Relaxed structures from a DFT study of Ga on Al's site next to S on N's site in AlN (P63mc)

They can include metastable forms, forms that only their symmetry keeps from distorting, and reference structures, such as a clean host or a free molecule. Many lattices were held, and may come from another functional. Learned potentials proposed many of the starting structures, and made any amorphous part.

A supercell with the defect (79 Al, 1 Ga, 79 N and 1 S atoms, charge +1), relaxed in r2SCAN:
160
Lattice="-12.4285 0 0 6.2142 -5.3817 9.9579 -1.5536 13.4542 0" pbc="T T T"
Al -12.436 1.811 0.011
Al -6.217 1.796 0
Al -3.136 1.84 0.002
Al -7.76 4.5 0.006
Al -1.555 4.483 0.001
Al -9.315 7.171 0.004
Al -6.217 7.18 0.004
Al -10.867 9.852 0.003
Al -4.662 9.867 0.003
Al -9.277 12.558 0.001
Al -6.252 12.561 0.001
Al -1.553 9.581 0.103
Ga -12.192 12.697 0.107
Al -3.348 12.702 0.106
N -7.768 -0.899 1.9
N -4.663 -0.896 1.9
N -1.578 -0.88 1.945
N -9.321 1.791 1.896
N -6.216 1.787 1.896
N -3.109 1.797 1.901
N 0 1.79 1.908
N -10.878 4.478 1.892
N -7.766 4.488 1.913
N -4.659 4.48 1.893
N -1.554 4.482 1.899
N -9.32 7.175 1.911
N -6.214 7.177 1.912
N -3.106 7.172 1.894
N 0 7.173 1.895
N -1.554 9.836 1.942
N -10.883 9.871 1.899
N -7.768 9.874 1.891
N -4.653 9.873 1.9
N -10.856 -0.884 2.004
Al -10.874 0.926 2.536
Al -7.768 0.896 2.493
Al -4.662 0.898 2.494
Al -1.557 0.922 2.527
Al -9.327 3.586 2.479
Al -6.206 3.579 2.476
Al -3.108 3.591 2.494
Al -0.002 3.591 2.493
Al -10.88 6.268 2.477
Al -7.766 6.28 2.497
Al -4.656 6.269 2.478
Al -1.553 6.274 2.489
Al -9.32 8.979 2.474
Al -6.215 8.981 2.475
Al -3.125 8.954 2.518
Al 0.018 8.955 2.521
Al -10.851 11.649 2.534
Al -7.768 11.662 2.496
Al -4.681 11.655 2.523
Al -1.563 11.655 2.503
N -9.317 -1.794 4.416
N -6.214 -1.789 4.392
N -3.109 -1.79 4.406
N -0.005 -1.796 4.393
N -7.769 0.896 4.391
N -4.656 0.894 4.391
N -1.552 0.905 4.41
N 1.549 0.905 4.417
N -9.335 3.575 4.372
N -6.199 3.573 4.369
N -3.105 3.586 4.391
N -0.001 3.589 4.392
N -7.766 6.28 4.432
N -4.644 6.27 4.37
N -1.552 6.277 4.386
N 1.538 6.271 4.37
N -9.325 8.99 4.367
N -6.211 8.992 4.369
N -3.111 8.967 4.402
N 0.005 8.968 4.405
Al -7.766 4.434 4.915
Al -9.364 7.202 4.915
Al -6.17 7.203 4.915
Al -7.763 -0.894 4.991
Al -4.662 -0.895 4.99
Al -1.553 -0.892 4.99
Al 1.55 -0.896 4.986
Al -9.321 1.789 4.988
Al -6.21 1.784 4.976
Al -3.11 1.796 4.99
Al -0.003 1.803 5
Al -4.658 4.479 4.971
Al -1.554 4.484 4.981
Al 1.551 4.483 4.976
Al -3.099 7.171 4.977
Al -0.005 7.171 4.981
Al -7.769 9.872 4.971
Al -4.658 9.874 4.987
Al -1.555 9.866 4.987
Al 1.554 9.87 4.993
N -7.766 4.44 6.806
N -9.357 7.2 6.806
N -6.175 7.2 6.809
N -6.217 -3.592 6.874
N -3.099 -3.58 6.878
N 0 -3.586 6.883
N 3.104 -3.584 6.885
N -7.766 -0.899 6.885
N -4.661 -0.901 6.885
N -1.55 -0.891 6.884
N 1.548 -0.897 6.882
N -6.211 1.784 6.876
N -3.108 1.794 6.886
N -0.001 1.801 6.891
N 3.108 1.786 6.884
N -4.664 4.483 6.874
N -1.553 4.483 6.881
N 1.56 4.489 6.882
N -3.099 7.177 6.87
N -0.002 7.177 6.876
Al -7.766 6.279 7.043
Al -4.648 6.279 7.441
Al -6.207 8.982 7.444
Al -6.214 -1.795 7.47
Al -3.101 -1.786 7.468
Al -0.003 -1.793 7.473
Al 3.104 -1.787 7.465
Al -7.765 0.892 7.469
Al -4.656 0.892 7.469
Al -1.553 0.902 7.475
Al 1.548 0.894 7.468
Al -6.212 3.575 7.451
Al -3.107 3.586 7.47
Al 0.002 3.591 7.474
Al 3.108 3.578 7.456
Al -1.552 6.277 7.46
Al 1.548 6.285 7.455
Al -3.105 8.97 7.464
Al -0.003 8.971 7.467
Al 3.101 8.976 7.458
N -4.638 -4.39 9.343
S -7.785 6.267 9.298
N -4.575 6.253 9.34
N -1.553 -4.487 9.368
N 1.55 -4.481 9.371
N 4.631 -4.438 9.368
N -6.217 -1.79 9.369
N -3.091 -1.77 9.368
N -0.006 -1.795 9.374
N 3.098 -1.772 9.364
N -4.644 0.882 9.369
N -1.549 0.904 9.376
N 1.535 0.886 9.368
N 4.661 0.892 9.37
N -6.192 3.537 9.361
N 3.085 3.538 9.364
N -3.105 3.581 9.372
N 0.004 3.591 9.375
N -1.549 6.272 9.358
N 1.508 6.286 9.364
Al -3.076 -3.542 9.957
Al -4.656 -0.905 9.953
Al 1.542 -0.898 9.955
Al -6.191 1.747 9.956
Al 3.084 1.747 9.954
Al -1.553 4.483 9.952
